DFT results

| crystal | case | method | remark | passivation reaction energy (negative if exothermic) exchanging atoms with Si and tetragonal In (Fermi level at mid-gap of InP) [eV] |
|---|---|---|---|---|
| an In dangling bond (backed by two P and one O) with Si in place of the In near the interface of Al2O3 on In-terminated InP(001) | 0.4 Å into the InP from interface 1, the upper cation-terminated (001) face of InP against Al2O3 | HISS | one site in one model; includes a wider rearrangement of the stack; the defect moves or rebonds away from this site; a hybrid's energy for a metal is a doubtful reference; not checked against measurements | 0.78 |